P6_3mc AlN (10-10) on R-3m RbTbS2 (10-11)
functional: r²SCAN+rVV10
work of separation: 0.736 J/m²
shortest distance across: 2.28 Å
interface dipole: 1.25 eV